formula, space group, case, functional, remark, anisotropic ¹⁸³W hyperfine coupling constant b (A∥ = a + 2b) [MHz]
InGaZnO4, P2/m, "W on In's site next to a vacancy of Ga, Ga and Zn ordered in rows, charge +2, spin 1, on the In site with 6 O at a mean 2.19 Å, about C1 symmetry, nucleus: W with 7 O at 1.79 to 2.44 Å, part of the defect, 4.5 Å from the atom with the most spin", HSE06, transition-metal guests' couplings missed their lab check; the isotropic part lacks core polarization; in a test radical the isotropic part was over 25% off the all-electron value, 0.03
elemental silicon-I, -, "W at a substitutional site, charge 0, spin 1, about Td symmetry, nucleus: W with 4 Si at 2.44 to 2.45 Å, part of the defect and with the most spin", DD-PBE0 on HSE06 geometries, "transition-metal guests' couplings missed their lab check; the orbital term is left out, and may be large; the isotropic part lacks core polarization", 0.00
monoclinic HfO2, P21/c, "interstitial W, charge +3, spin 1/2, about C1 symmetry, nucleus: W with 7 O at 2.03 to 2.28 Å and 1 Hf at 2.52 Å, part of the defect and with the most spin", HSE06, "transition-metal guests' couplings missed their lab check; the orbital term is left out, and may be large; the isotropic part lacks core polarization; in a test radical the isotropic part was over 25% off the all-electron value", 27.9
beta-Ga2O3, C2/m, "W on Ga's site, charge +2, spin 1/2, on the Ga site with 6 O at a mean 2.00 Å, about Cs symmetry, nucleus: W with 6 O at 1.91 to 2.07 Å, part of the defect and with the most spin", DD-PBE0 on HSE06 geometries, "transition-metal guests' couplings missed their lab check; the orbital term is left out, and may be large; the isotropic part lacks core polarization", -35.4
4H-carborundum, P6_3mc, "W interstitial defect, 4H polytype, charge +1, spin 1/2, about C3v symmetry, nucleus: W with 6 C at 2.19 to 2.31 Å and 6 Si at 2.21 to 2.55 Å, part of the defect and with the most spin", r²SCAN on HSE06 geometries, "transition-metal guests' couplings missed their lab check; the orbital term is left out, and may be large; the isotropic part lacks core polarization; in a test radical the isotropic part was over 25% off the all-electron value", 14.2
rutile titanium(IV) oxide, P4_2/mnm, "substitutional W on the Ti site, charge +1, spin 1/2, about D2h symmetry, nucleus: W with 6 O at 1.91 to 1.98 Å, part of the defect and with the most spin", r²SCAN on HSE06 geometries, "transition-metal guests' couplings missed their lab check; the orbital term is left out, and may be large; the isotropic part lacks core polarization; in a test radical the isotropic part was over 25% off the all-electron value", -20.7